Computed values

| Crystal | Space group | Method | Result | measured |
|---|---|---|---|---|
| Na2Lu(CO3)(PO4) | P21/m | r²SCAN | nearest-neighbour C–O distance 1.25 Å; nearest-neighbour P–O distance 1.53 Å; nearest-neighbour Lu–O distance 2.19 Å; nearest-neighbour Na–O distance 2.24 Å | - |
| SnS | No. 83 | r²SCAN+rVV10 | formation enthalpy -0.40 eV per atom | SnS (Pnma): formation enthalpy -100 kJ/mol (298 K) |
| LaZn5 | No. 65 | r²SCAN | absorptive part of the interband relative permittivity at 3 eV 12; absorptive part of the interband relative permittivity at 5 eV 5.6 | - |
| Sc2RuCu | No. 225 | r²SCAN | average Bader charge of Sc 1.49 e; average Bader charge of Ru -1.95 e; average Bader charge of Cu -1.03 e | - |
| CsRbVSe3 | C2/m | r²SCAN+rVV10 | Cs 5p orbital occupancy per atom 6.0; occupied Cs 5p band center relative to the valence band maximum -8.57 eV; Rb 4p orbital occupancy per atom 6.0; occupied Rb 4p band center relative to the valence band maximum -11.08 eV; V 3d orbital occupancy per atom 3.8; occupied V 3d band center relative to the valence band maximum -2.19 eV | - |
| Yb5Fe4Al17Si6 | P4/mmm | r²SCAN | largest sphere-integrated spin magnetisation 0.59 μ_B | - |
| VNi6Cu | No. 187 | r²SCAN | V-3d N(EF) per eV per V atom 0.57; Ni-3d N(EF) per eV per Ni atom 0.81; Cu-3d N(EF) per eV per Cu atom 0.23 | - |
| MgAg2Sb | No. 139 | r²SCAN | absorptive part of the interband relative permittivity at 3 eV 16; absorptive part of the interband relative permittivity at 5 eV 4.9 | - |
| HgSn2As2 | No. 166 | r²SCAN+rVV10 | average interband ε₂ between 800 and 2500 nm 19 | - |
| CdZnSe2 | No. 8 | r²SCAN+rVV10 | shear modulus μ 20.6 GPa; elastic modulus 55.5 GPa; lateral contraction ratio ν 0.35; theoretical density 5.53 g cm⁻³; bulk modulus under hydrostatic loading 60.3 GPa; universal anisotropy factor AU 1.0 | - |
| C8H13NO3S | No. 4 | r²SCAN+rVV10 | dE_g/dP 120 meV/GPa; calculated band-gap deformation potential dE_g/d ln V -1.66 eV; calculated V(∂Eg^dir/∂V) -1.96 eV; bulk modulus under hydrostatic loading 13.8 GPa | - |
| Lu5In3O | I4/mcm | r²SCAN | average volume per atom 24.0 Å3/atom | - |
| G-phase Zr6Ni7Al16 | - | r²SCAN | ratio of absorption cross-section to particle volume for a small sphere suspended in water at wavelengths of 400 to 700 nm 13 μm²/μm³; ratio of absorption cross-section to particle volume for a small sphere suspended in water at wavelengths of 700 to 1350 nm 3.9 μm²/μm³ | - |
| Y3Rh4In | No. 166 | r²SCAN | absorptive part of the interband relative permittivity at 0.5 eV 91; absorptive part of the interband relative permittivity at 0.75 eV 48; absorptive part of the interband relative permittivity at 1 eV 36; absorptive part of the interband relative permittivity at 1.25 eV 24; absorptive part of the interband relative permittivity at 1.5 eV 16; absorptive part of the interband relative permittivity at 2 eV 11 | - |
| BaAuAl2 | R3m | r²SCAN | product of resistivity and electron mean free path along the least favourable axis 21.6 ×10⁻¹⁶ Ω m² | - |
| RhV3S6 | P-1 | r²SCAN | magnetization M 0.00 μB per atom | - |
| Mg3NiCu2 | No. 65 | r²SCAN | nearest-neighbour Mg–Ni distance 2.62 Å; nearest-neighbour Mg–Cu distance 2.67 Å | - |
| UPt3 | P63/mmc | r²SCAN | formation enthalpy -0.88 eV per atom | - |
| NaCuUSe3 | No. 63 | HSE06 | calculated Eg (direct) 2.21 eV | - |
| Pd2CuZn | No. 225 | r²SCAN | absorptive part of the interband relative permittivity at 3 eV 9.6; absorptive part of the interband relative permittivity at 5 eV 5.6 | - |
| NaAsI4 | No. 15 | r²SCAN+rVV10 | average Bader charge of Na 0.86 e; average Bader charge of As 0.66 e; average Bader charge of I -0.38 e | - |
| TiPd3Al | No. 63 | r²SCAN | absorptive part of the interband relative permittivity at 3 eV 16; absorptive part of the interband relative permittivity at 5 eV 7.6 | - |
| GeSb3Se6 | R3 | r²SCAN+rVV10 | theoretical density 5.04 g cm⁻³ | - |
| La5RuGe2 | No. 55 | r²SCAN | La-5d N(EF) per eV per La atom 0.96; La-4f N(EF) per eV per La atom 0.088; Ru-4d N(EF) per eV per Ru atom 0.26; Ge-4s N(EF) per eV per Ge atom 0.006; Ge-4p N(EF) per eV per Ge atom 0.19 | - |